[WC] Nb8Ta3 (C2/m), Hf_Ta center (site 1 of 2), x_Hf = 16.7%: density of states within about 0.4 eV of the Fermi level = 1.421 states/eV per atom
[PBEsol] Hf6AlAs2 (P-62m): volume = 19 Å³ per atom
[optB88-vdW] Ga4As3Sb (I-42m), Va_Sb⁰ center, 40-atom supercell, elemental reference states (remark: doubtful: it includes the strain energy of another functional's geometry): formation energy = 2.3 eV
[r²SCAN+rVV10] LiYS2 (I41/amd): formation energy = -2.2 eV per atom
[PBEsol] Mg2BaPNO8 (P3) (remark: doubtful: the cell and its end members may not have kept one structure): energy of mixing from BaMg2P2O8 and BaMg2N2O8 in the P-3 structure = 16.43 meV/atom
[PBEsol] SnNa2ICl3 (Amm2): bulk modulus = 17 GPa
[PBEsol+DMFT] RhNi3Se8 (P-3m1), sheet, 1 layer: largest lasting moment of a d shell in the paramagnet = 0.036 μB, largest instantaneous moment of a d shell = 1.207 μB, mass enhancement of the quasiparticles = 1.033
[r2SCAN] NbTaC (P3m1), (11-20) surface, 7.8 Å thick layer: work function = 3.5 eV
[HSE06] PdRhLaP2 (P4/nmm), (100) surface, 8.4 Å thick layer (remark: doubtful: it includes the strain energy of another functional's geometry): surface energy = 1.3 J/m²
[r2SCAN] In5Al2As7 (I-4m2), neutral As vacancy (site 3 of 4), 28-atom cell (remark: doubtful): net spin moment of the cell = 0.481 μB, largest spin moment on one atom = 0.054 μB
[PBEsol] Ta4Hf3C7 (P1) (remark: doubtful: it relaxed to a cell whose proportions differ from the given one's by over 8%): density of states within about 0.4 eV of the Fermi level = 0.261 states/eV per atom
[vdW-DF2] Ca2CdBi2 (Cmc21), (100) surface, 4.7 Å film: electron affinity = 4.3 eV
[r2SCAN] Sn3Si5 (P3m1), Al_Sn center (next to 3 Si and 1 Sn), x_Al = 8.33%: lattice constant a = 4.065 Å, lattice constant c = 13.83 Å, mean distance from the doped site to its 4 nearest neighbours = 2.473 Å, change in volume per atom = -1.274 %
[PBEsol] NaCl-type SnSe, Co_Sn center, x_Co = 3.7%: lattice constant a = 5.901 Å, mean distance from the doped site to its 6 nearest neighbours = 2.634 Å, change in volume per atom = -2.226 %
[HSE06] SrTiF6 (Fm-3m): calculated widest gap near the Fermi level = 7.017 eV, calculated gap between filled and empty levels = 7.017 eV
[PBEsol+DMFT] stannite-type ZnCu2GeS4, Co_Cu center, 1 in every 10 substituted: largest lasting moment of a d shell in the paramagnet = 1.895 μB, largest instantaneous moment of a d shell = 1.983 μB